Calculated properties

| crystal | functional | remark | result |
|---|---|---|---|
| (10-13) Ru GB with O solute in interstitial void 1 | PET-MAD (a learned potential) | - | per-defect segregation energy -0.764 eV; boundary energy γ 0.0736 J/m2; excess volume ΔV/A 0.285 Å |
| atomic oxygen on the Pd(111) surface following a 100 L O2 exposure at 300 K | kinetic Monte Carlo on r2SCAN (our DFT code) | - | O coverage 0.21 ML |
| a (10-11) grain boundary in Ru with Cl for its tight atom | LDA (Quantum ESPRESSO, on a learned potential's structure) | - | per-defect segregation energy -1.86 eV |
| a (10-11) grain boundary in Ru with B in hole 1 and B for its tight atom | PET-MAD (a learned potential) | - | per-defect segregation energy -0.975 eV; excess volume ΔV/A 1.04 Å |
| (20-21) grain boundary in Ru with O in hole 1 and C in hole 3 and its roomy atom taken out | PET-MAD (a learned potential) | - | per-defect segregation energy -1.03 eV; excess volume ΔV/A 0.926 Å |
| (10-13) boundary between two Ru grains | DFT-r2SCAN | - | boundary energy γ 0.793 J/m2; excess volume ΔV/A 0.124 Å; specific grain boundary resistance 0.3175 fΩ m² |
| Cu Σ11(113) grain boundary with C at interstitial site 2 and S substituted at the loose site (4-fold supercell) | PET-MAD (a learned potential, grain ang: 18, relaxed ang: 14) | - | per-defect segregation energy -0.151 eV; boundary energy γ 0.232 J/m2; excess volume ΔV/A 0.565 Å |
| chemisorbed oxygen on Ni(111) with +2% lattice strain | r2SCAN (our DFT code) | may be unconverged | work function shift at 1/4 ML coverage 0.89 eV |
| As for Ge in the film (site 17, with 5 Ti, 1 Ge and 3 Si as neighbours) at a contact of amorphous Ti0.50(Si,Ge)0.50 on Si0.5Ge0.5, wide sample 3 | DFT-r2SCAN | - | dopant-induced volume change -0.0513 Å³; residual energy after dopant removal 5e-05 eV; magnitude of the residual volume change after removing the dopant 0.12 Å³ |
| (10-11) Ru GB with F solute in interstitial void 3 | PET-MAD (a learned potential) | - | per-defect segregation energy -1.04 eV; excess volume ΔV/A 0.845 Å |
| Rh Σ11(113) GB + B_i (site 1) + H_i (site 2) | DFT-r2SCAN | - | per-defect segregation energy -0.41 eV; boundary energy γ -0.594 J/m2; excess volume ΔV/A 0.661 Å |
| Σ27(115) Co GB with B_Co at the small-volume site | LDA (VASP) | - | per-defect segregation energy -1.82 eV |
| O–Si(IV)–O migration pathway of helium at the interface between Si(001) and SiO2 for charge state +1 (structure B strained by -1.5%, around site 15, Si–O–Si bridges of 143° and 135°) | PET-MAD (a learned potential) | - | defect formation energy E_form (atom referenced to its energy in c-Si, reference host in the same charge state) -1.17 eV; reaction energy of the hop -0.0114 eV |
| the insertion of Sn(CH3)2 into H3Sn-Cl | ωB97M-V (Psi4) | - | BE of the complex 31.40 kJ mol⁻¹; insertion barrier height -16.25 kJ mol⁻¹; ΔrE -144.80 kJ mol⁻¹ |
| chemisorbed oxygen on V(110) with -4.9% lattice strain | PET-MAD (a learned potential, free layers: 1, layers: 3) | - | O chemisorption energy at 1/4 ML -6.42 eV; adsorption energy of oxygen on increasing the coverage from 1/4 to 1/2 ML -5.28 eV; differential adsorption energy of oxygen on going from 1/2 to 1 monolayer -4.02 eV; vertical vibrational frequency of oxygen at a coverage of 1/4 monolayer 554 cm⁻¹ |
| 3-fold supercell of the Mo Σ13(510) CSL boundary with two vacancies (one on the spacious site, one on the crowded site) | PET-MAD (a learned potential) | - | per-defect segregation energy 0.0592 eV; boundary energy γ 2.83 J/m2; excess volume ΔV/A 0.406 Å |
| Ga migration along Si⁴⁺-O-Si⁴⁺ in amorphous SiO2 containing an oxygen vacancy (across site 47, Si-O-Si angle 167°) | r2SCAN (CP2K, relaxed) | - | formation energy (reference: atom in c-Si) 3.18 eV; reaction energy of the hop -0.510 eV |
| P jump via O-Si⁴⁺-O (Si(110)/SiO2 interface, model C, around site 13, ∠Si-O-Si 136°/154°) | PET-MAD (a learned potential) | - | formation energy (reference: atom in c-Si) 5.45 eV; reaction energy of the hop -1.78 eV |
| a Σ3(112) grain boundary in Mo with S in hole 1 and S for its roomy atom, in a 3-fold cell | PET-MAD (a learned potential) | - | per-defect segregation energy -0.872 eV; boundary energy γ -0.179 J/m2; excess volume ΔV/A 0.856 Å |
| oxygen on a monolayer of Pt on Ir(111), after 30 L of O2 at 400 K | kinetic Monte Carlo on BEEF-vdW (VASP) | - | O coverage 0.00 ML |
| a Σ7(123) grain boundary in Ir, second form, with Si in hole 3 | DFT-r2SCAN | - | per-defect segregation energy -1.94 eV; boundary energy γ 0.768 J/m2; excess volume ΔV/A 0.667 Å; specific grain boundary resistance 0.72 fΩ m² |
| substitutional In on Si site 4 of plane 2, with 4 Si nearest neighbors, in sample 2 of an amorphous Mo0.33Si0.67 contact to Si | a tunnelling model on r2SCAN (VASP, relaxed) | - | log₁₀ of contact resistivity ρc in Ω-cm² -9.04 |
| P-on-Ge defect in atomic layer 4 (site 3, next to 1 Ge and 3 Si atoms) of the Si0.5Ge0.5/amorphous Ti0.50(Si,Ge)0.50 junction, sample 6 | HSE06 with spin–orbit coupling | - | E_seg relative to the bulk -0.724 eV; change in electron barrier height (ΔΦB,n) -0.639 eV |
| Sb-doped a-Ti0.50Si0.50/Si contact (sample 16, dopant on Si site 1 in the film, coordination 4 Ti + 2 Si) | PET-MAD (a learned potential, unrelaxed) | - | E_seg relative to the bulk -0.433 eV |